Computed values

At the rVV10 level, a sheet of SnCuO2 (P4mm) (3 layers) (remark: doubtful) shows a total density of states (TDOS) at EF of 0.262 states/eV per atom.

At the r²SCAN level, AsGaNi2(100) (Pmn21, no. 31) (t_film = 10.4 Å) shows a total density of states (TDOS) at EF of 0.434 states/eV per atom.

According to GGA-PBEsol, Ge2SiSn (P3m1, no. 156) has a total density of states (TDOS) at EF of 0.055 states/eV per atom.

At the DFT-LDA level, AgTi3(111) (Pm-3m, no. 221) (t_film = 11.7 Å) shows a total density of states (TDOS) at EF of 1.970 states/eV per atom.

At the GGA-PBEsol level, a slab model of the (001) surface of ReW2 (approx. thickness: 13 Å, orientation: {110} (parent cubic basis), substitution: V for outermost W) shows a total density of states (TDOS) at EF of 0.841 states/eV per atom.

According to optB88-vdW, an isolated sheet of NbS4Se2W2 (Cm, no. 8) (number of layers: 2) (remark: doubtful) has a total density of states (TDOS) at EF of 0.442 states/eV per atom.

According to GGA-PBE, Ag2Pd(001) (Immm, no. 71) (t_film = 17.3 Å) has a total density of states (TDOS) at EF of 0.281 states/eV per atom.

According to r²SCAN, fluorite-type CoSi2(111) (t_film = 9.3 Å) has a total density of states (TDOS) at EF of 0.673 states/eV per atom.